With r2SCAN+rVV10, we obtain for t-HfO2:Ca (P42/nmc) with 6.25% Ca on the cation sublattice and 3.12% charge-compensating V_O on the O sublattice (on a (001) polar-phase template at -2% epitaxial strain, in its own energetically favored orientation, one Hf30Ca2O62 quasirandom configuration) (remark: the tetragonal cell is distorted, and is tetragonal only on average) a Z*(Ca), mean of 2.54 e, a Z*(Hf), mean of 5.19 e and a Z*(O), mean of -2.59 e.
Calculations on polar orthorhombic (Pca21) Hf0.5Zr0.5O2 with Ca on 3.12% of the cation sites and compensating vacancies on 1.56% of the O sites ((001) film at 0% biaxial strain, one quasi-random Zr16Hf15CaO63 cell) with r2SCAN+rVV10 yield a Z*(Ca), mean of 2.54 e, a Z*(Hf), mean of 5.22 e, a Z*(Zr), mean of 5.30 e and a Z*(O), mean of -2.63 e.